Compound  Symmetry  Method  Result
Pd6CuZn2  Fmmm  DFT (r2SCAN)  interband imaginary permittivity ε″ at 0.5 eV 27; interband imaginary permittivity ε″ at 0.75 eV 26; interband imaginary permittivity ε″ at 1 eV 26; interband imaginary permittivity ε″ at 1.25 eV 24; interband imaginary permittivity ε″ at 1.5 eV 22; interband imaginary permittivity ε″ at 2 eV 15
YSn2Bi  P4/mmm, No. 123  r2SCAN+rVV10  yttrium electric field gradient (V_zz) 1.92 ×10²¹ V/m²; electric field gradient asymmetry η at the yttrium nucleus 0.00; tin electric field gradient (V_zz) 13.7 ×10²¹ V/m²; electric field gradient asymmetry η at the tin nucleus 0.00; bismuth electric field gradient (V_zz) 80.5 ×10²¹ V/m²; electric field gradient asymmetry η at the bismuth nucleus 0.00
Ca2PdCuSb2  P-6m2, No. 187  DFT (r2SCAN)  Sb 5p orbital occupancy per atom 4.4; occupied Sb 5p band centre relative to E_F -2.40 eV
ScPtZnIn  F-43m, No. 216  DFT (r2SCAN)  electronic density of states at the Fermi level N(E_F) 0.42 per eV per atom
La2CuZn  P4/mmm, No. 123  DFT (r2SCAN)  electronic density of states at the Fermi level N(E_F) 1.06 per eV per atom
YNiSb  P63/mmc, No. 194  DFT (r2SCAN)  interband imaginary permittivity ε″ at 3 eV 7.9; interband imaginary permittivity ε″ at 5 eV 7.7
CaSeF6  R-3, No. 148  DFT (r2SCAN)  elastic modulus c11 25.8 GPa; elastic modulus c12 -7.9 GPa; elastic modulus c13 13.1 GPa; elastic modulus c33 44.8 GPa; elastic modulus c44 28.9 GPa; elastic modulus c14 -14.0 GPa
RbNaPtH6  P312  r2SCAN shifted to the HSE06 gap  static refractive index n(0) 1.71; electronic dielectric constant 2.94; n at 589 nm 1.75; Δn(λ → ∞) 0.010; 589 nm birefringence 0.012; Abbe coefficient 26
Mg4Pd15Zn  P4/mmm, No. 123  DFT (r2SCAN)  zinc electric field gradient (V_zz) -0.22 ×10²¹ V/m²; electric field gradient asymmetry η at the zinc nucleus 0.00; magnitude of C_Q(Zn) 0.662 MHz; frequency of the uppermost Zn NQR line 0.199 MHz
Cs3IrF7  P4/mbm, No. 127  DFT (r2SCAN)  energy separation to the next valence band of the same spin 0.00 eV; absolute energy difference between the majority- and minority-spin VBMs 0.30 eV
Ti4TaFe5  P4/mmm, No. 123  DFT (r2SCAN)  largest on-site spin moment (sphere-integrated) 1.27 Bohr magnetons
Nb14PtSn  Cmmm, No. 65  DFT (r2SCAN)  average QTAIM atomic volume of Nb 17.4 Å^3; average QTAIM atomic volume of Pt 22.8 Å^3; average QTAIM atomic volume of Sn 21.5 Å^3
Sc2NpO6  P42/mnm, No. 136  r2SCAN shifted to the HSE06 gap  absorption threshold for vertical transitions at α = 1 μm⁻¹ 3.75 eV; calculated absorption onset relative to the band gap 0.02 eV; absorption threshold for vertical transitions at α = 10 μm⁻¹ 4.69 eV; α at 589 nm (direct transitions only) 0.00 per μm; ideal PCE at 0.5 μm absorber thickness (direct transitions only) 0.3 %
C15H14BrN3O2S  P-1, No. 2  r2SCAN+rVV10 shifted to the HSE06 gap  static refractive index n(0) 1.90; electronic dielectric constant 3.61; n at 589 nm 2.02; Δn(λ → ∞) 0.476; 589 nm birefringence 0.654; Abbe coefficient 7.9
Mg(ClO4)2·4H2O  C2/m, No. 12  r2SCAN+rVV10  hole effective mass along the b axis 4.3 m_e; hole mass 7° off [10−1] 5.3 m_e; hole mass 26° off [101] 16 m_e
Ba2NiCuZn6  Fm-3m  DFT (r2SCAN)  average Ba Bader charge 1.16 e; average Ni Bader charge -0.66 e; average Cu Bader charge -0.59 e; average Zn Bader charge -0.18 e
TiTaCrMn  F-43m, No. 216  DFT (r2SCAN)  magnitude of the spin contribution to the titanium magnetic moment in the presence of SOC 0.45 Bohr magnetons; magnitude of the spin contribution to the tantalum magnetic moment in the presence of SOC 0.34 Bohr magnetons; magnitude of the spin contribution to the chromium magnetic moment in the presence of SOC 1.68 Bohr magnetons; magnitude of the spin contribution to the manganese magnetic moment in the presence of SOC 1.05 Bohr magnetons; total spin magnetic moment with spin-orbit coupling 1.71 μB per formula unit
AgMg2InS4  Cm, No. 8  r2SCAN shifted to the HSE06 gap  refractive index along the b axis at 589 nm 2.28; refractive index at 589 nm nearly normal to the bc plane 2.36; RI at 589 nm (4° from the c axis) 2.42
Sc3Hf2Cu3  Immm, No. 71  DFT (r2SCAN)  real part of the relative permittivity at 633 nm -2.7; imaginary dielectric function ε_2(633 nm) 14
EuMoO4F  P21/c  DFT (r2SCAN)  magnetic moment on the europium atom 5.91 Bohr magnetons
Cs2NaCdAs2  Ibam  hybrid DFT (HSE06)  calculated band gap E_g 0.0 eV
Sn2IF3  Cmcm, No. 63  DFT (r2SCAN)  electron DOS mass m_de 0.91 m_e; effective density of states in the conduction band at 300 K 2.2e+19 per cm³; energy of the next conduction band above the lowest one 0.09 eV; hole eff. mass 0.79 m_e; m*_DOS,h 0.80 m_e; effective density of states in the valence band at 300 K 1.8e+19 per cm³
Rh2AuIn2  P4/mbm, No. 127  DFT (r2SCAN)  unscreened plasma energy of the conduction electrons 4.40 eV; unscreened plasma energy (minimum over polarisation directions) 4.35 eV; lowest plasmon energy ħω_pl 11.41 eV; localized surface plasmon resonance quality factor −ε_1/ε_2 at 633 nm 0.27; solar-weighted absorptance of an optically thick sample 42 %; daylight transmission at 10 nm thickness 33 %
Ba2Ir4In13  Cmc21, No. 36  DFT (r2SCAN)  Ba 5d contribution to N(E_F) in states per eV per Ba atom 0.26; Ir 5d contribution to N(E_F) in states per eV per Ir atom 0.37; In 5s contribution to N(E_F) in states per eV per In atom 0.036; In 5p contribution to N(E_F) in states per eV per In atom 0.21